formula, case, functional, remark, adsorption energy (negative if bound) [eV]
H2S adsorbed on α-cristobalite SiO2(101) with 4.9 Si-H per nm², "coverage 0.61 per nm², intact", ωB97M-V//r2SCAN+rVV10, not checked against measurements, -0.23
"BCl3 adsorbed on the hydroxylated (0001) surface of α-Al2O3, with 15.3 bridging OH groups per nm²", "undissociated, 0.73 molecules/nm²", RPA@PBEsol//r2SCAN+rVV10, not checked against measurements; a bond of the surface opens, -1.22